Formula & Symmetry & Method & Remark & Result \\
\hline
Pd$_3$AgAu$_4$ & I4/mmm & r2SCAN & metallic, and in good metals electrons carry most of the heat & Pugh ratio (K/G) 4.15; speed of longitudinal sound waves 3.69 km/s; v$_t$ 1.58 km/s; Debye velocity 1.78 km/s; θ$_D$ 209 K; lower limit of lattice thermal conductivity 0.59 W/mK \\
Fe$_3$Pt & R$\bar{3}$m & r2SCAN & - & average Fe Bader charge 0.34 e; average Pt Bader charge -1.02 e \\
Cu$_2$In & Fd$\bar{3}$m & r2SCAN & - & C$_{11}$ 184 GPa; C$_{12}$ 87.7 GPa; C$_{44}$ 61.5 GPa \\
La$_4$RhAg & F$\bar{4}$3m & r2SCAN & - & 5d orbital population per La atom (occupied states) 2.2; mean energy of the filled lanthanum 5d states measured from the Fermi level -1.44 eV; 4f orbital population per La atom (occupied states) 0.1; mean energy of the filled lanthanum 4f states measured from the Fermi level -1.52 eV; 4d orbital population per Rh atom (occupied states) 8.3; mean energy of the filled rhodium 4d states measured from the Fermi level -2.74 eV \\
Nd3Si2S8Br & C2/c & r2SCAN & - & enthalpy of formation -1.73 eV atom⁻¹ \\
ScTa$_2$Al$_4$ & I4/mmm & r2SCAN & - & unscreened Drude plasma energy 3.90 eV; smallest eigenvalue of the unscreened plasma frequency tensor 3.82 eV; lowest-energy plasmon 17.10 eV; solar absorptance at zero transmittance 46 %; light transmittance τ$_v$ of a 10 nm layer 23 %; width of the energy range where the principal components of Re ε differ in sign 0.00 eV \\
EuPdCuP$_2$ & I$\bar{4}$m2 & r2SCAN & - & ω$_p$ 3.79 eV; √⟨v_F²⟩ 4.97 ×10⁵ m/s; resistivity–mean free path product (ρλ) 18.7 ×10⁻¹⁶ Ω m²; lowest Drude plasma frequency 3.72 eV; highest plasma frequency ω$_p$ in any direction 3.91 eV; product of bulk resistivity and mean free path (ρ$_{0λ}$) along the optimal axis 17.4 ×10⁻¹⁶ Ω m² \\
PdTcO$_5$ & P1 & r2SCAN+rVV10 & - & effective electron mass in the b direction 0.62 mₑ \\